Compound; Symmetry; Case; Theory; Remark; Result; measured
AlMnNb; P63/mmc; spins alternating (11-20) planes; MS0; -; "average DOS within approximately ±0.4 eV of the Fermi level 0.643 states/eV per atom; highest spin magnetic moment among all atomic sites 2.920 μB"; -
AuAgTa3; Cm; -; TM; -; average DOS within approximately ±0.4 eV of the Fermi level 0.590 states/eV per atom; -
ordered SrMgSi0.5Ge0.5; P21/m; -; LAK; -; average DOS within approximately ±0.4 eV of the Fermi level 0.068 states/eV per atom; -
Pt8WNb3; Immm; -; LAK; -; average DOS within approximately ±0.4 eV of the Fermi level 0.415 states/eV per atom; -
In3AlMo2Sc; Cmmm; Cmmm order with 50% unlike pairs; r2SCAN; -; "average DOS within approximately ±0.4 eV of the Fermi level 0.531 states/eV per atom; ΔE relative to the Fmm2 configuration -0.259 meV/atom"; -
FeCo; P-3m1; -; LDA; -; "average DOS within approximately ±0.4 eV of the Fermi level 1.023 states/eV per atom; spin polarization near EF -49.83 %; highest spin magnetic moment among all atomic sites 2.573 μB"; FeCo (Pm-3m): ordered moment 2.9 μB (for Fe)
Cd3W2N6; I4/mmm; -; r2SCAN; -; average DOS within approximately ±0.4 eV of the Fermi level 0.108 states/eV per atom; -
FeRuZn6; Cmcm; -; r2SCAN; -; "average DOS within approximately ±0.4 eV of the Fermi level 0.275 states/eV per atom; highest spin magnetic moment among all atomic sites 2.485 μB"; -
NiCo3Zr4Si4; Pm; +1.5% shear strain between [010] and [001]; PBEsol; -; "average DOS within approximately ±0.4 eV of the Fermi level 0.705 states/eV per atom; elastic strain energy 1.274 meV/atom; shearing stress 1.878 GPa"; -
Y3GeS2; C2/c; -; r2SCAN; -; average DOS within approximately ±0.4 eV of the Fermi level 0.262 states/eV per atom; -
InAuPd2; P42/mmc; -; r2SCAN; -; average DOS within approximately ±0.4 eV of the Fermi level 0.331 states/eV per atom; -
Cu9Mn2Sb; P4/mmm; at 1.5 GPa; OFR2; -; "average DOS within approximately ±0.4 eV of the Fermi level 0.449 states/eV per atom; spin polarization near EF -38.73 %; highest spin magnetic moment among all atomic sites 3.811 μB"; -
ordered Hf0.25Zr0.75S0.25Te1.75; P3m1; -0.8% biaxial strain in the (0001) plane; MVS; -; average DOS within approximately ±0.4 eV of the Fermi level 0.204 states/eV per atom; -
ordered PbGe0.25Si1.75; P3m1; -; LDA; doubtful: the cell's symmetry or starting geometry may have kept it from a lower structure; average DOS within approximately ±0.4 eV of the Fermi level 0.425 states/eV per atom; -
ordered CdHf0.5Zr0.5N2; Cmmm; -; PBEsol; -; "average DOS within approximately ±0.4 eV of the Fermi level 0.234 states/eV per atom; ΔE relative to the P2/m configuration 188.5 meV/atom"; -
RhVTi; P2/c; -; PBEsol; -; average DOS within approximately ±0.4 eV of the Fermi level 1.036 states/eV per atom; -
Ga2B4N5Sb; P3m1; -; rVV10; -; average DOS within approximately ±0.4 eV of the Fermi level 0.192 states/eV per atom; -
Fe5Al6; Immm; -0.5% biaxial strain in the (010) plane; PBEsol; -; "average DOS within approximately ±0.4 eV of the Fermi level 0.861 states/eV per atom; spin polarization near EF -38.87 %; highest spin magnetic moment among all atomic sites 1.803 μB; elastic strain energy 0.460 meV/atom; mean in-plane normal stress in the tension-positive convention -1.281 GPa"; -
Hf4VSSe9; P3m1; -; vdW-DF2; -; "average DOS within approximately ±0.4 eV of the Fermi level 0.258 states/eV per atom; spin polarization near EF 64.69 %; highest spin magnetic moment among all atomic sites 1.556 μB"; -
La5As3; P63/mcm; -; PBEsol; -; average DOS within approximately ±0.4 eV of the Fermi level 0.981 states/eV per atom; -
Cu4MgCaO6; Pmm2; -; vdW-DF-cx; -; average DOS within approximately ±0.4 eV of the Fermi level 0.328 states/eV per atom; -
In4Fe3; C2/m; at 8 GPa; r2SCAN; -; "average DOS within approximately ±0.4 eV of the Fermi level 0.569 states/eV per atom; highest spin magnetic moment among all atomic sites 2.434 μB"; -
Sn2Ag2Ca3As4; P-3m1; -; HSE06; -; average DOS within approximately ±0.4 eV of the Fermi level 0.088 states/eV per atom; -
ordered TiTa0.5Nb0.5NiAl5; I4/mmm; -; r2SCAN; -; "average DOS within approximately ±0.4 eV of the Fermi level 0.638 states/eV per atom; spin polarization near EF 5.46 %; Hill shear modulus 82.22 GPa; isotropic Young's modulus in the Voigt–Reuss–Hill (VRH) scheme 204.3 GPa; single-crystal elastic constant C11 305.3 GPa; single-crystal elastic constant C12 24.27 GPa"; -
MoTaTi4Zr2Ge4; I4mm; -; PBEsol; -; "average DOS within approximately ±0.4 eV of the Fermi level 0.716 states/eV per atom; Hill shear modulus 62.86 GPa; isotropic Young's modulus in the Voigt–Reuss–Hill (VRH) scheme 166.6 GPa; single-crystal elastic constant C11 282.0 GPa; single-crystal elastic constant C12 79.33 GPa; single-crystal elastic constant C13 99.69 GPa"; -
InCa2; Pnma; -; optB86b-vdW; -; average DOS within approximately ±0.4 eV of the Fermi level 0.820 states/eV per atom; -
Ni3PdZr3As4; Pm; -; HSE06; -; average DOS within approximately ±0.4 eV of the Fermi level 0.181 states/eV per atom; -
MoPt2Al4; R-3m; -; mBEEF; -; average DOS within approximately ±0.4 eV of the Fermi level 0.613 states/eV per atom; -
C12H12Br4CuN2; P-1; -; N12; -; average DOS within approximately ±0.4 eV of the Fermi level 0.085 states/eV per atom; -
CrIr2Ni; I-4m2; -; TASK; -; "average DOS within approximately ±0.4 eV of the Fermi level 1.062 states/eV per atom; highest spin magnetic moment among all atomic sites 3.108 μB"; -
Cr4Ge2CN; P-3m1; no spin; r2SCAN; -; "average DOS within approximately ±0.4 eV of the Fermi level 0.974 states/eV per atom; energy difference ΔE relative to the ferromagnetically initialised solution 294.8 meV per Cr atom"; -
SnIn3Au3Co; Pmm2; spins alternating (001) planes; PBEsol; -; "average DOS within approximately ±0.4 eV of the Fermi level 0.557 states/eV per atom; highest spin magnetic moment among all atomic sites 0.782 μB; ΔE vs. the FM-initialized calculation 8.12 meV per Co atom"; -